Within HISS, Ga vacancy (V_Ga) near the heterojunction of pseudomorphic Al<sub>0.5</sub>Ga<sub>0.5</sub>N with GaN(0001) (interface 1 (Ga-polar (0001) GaN vs Al<sub>0.5</sub>Ga<sub>0.5</sub>N), 1.6 Å into Al<sub>0.5</sub>Ga<sub>0.5</sub>N, 4 N nearest neighbours) (remark: one site in one model; shallow levels aren't counted; the defect moves or rebonds away from this site; a broken-symmetry spin state) is found to have a stable charge with the Fermi level at the VBM of GaN of 3 e and a stable charge with the Fermi level at the CBM of GaN of -3 e.

Mg_Ga near the interface of the Si<sub>3</sub>N<sub>4</sub>-capped polar faces of GaN (Si<sub>3</sub>N<sub>4</sub>/GaN interface 1, gallium-polar (0001) orientation of the GaN, 0.9 Å into the GaN) was studied in TASK (remark: one site in one model; shallow levels aren't counted), where its stable charge with the Fermi level at the VBM of GaN equals 0.00 e and its stable charge with the Fermi level at the CBM of GaN equals -1 e.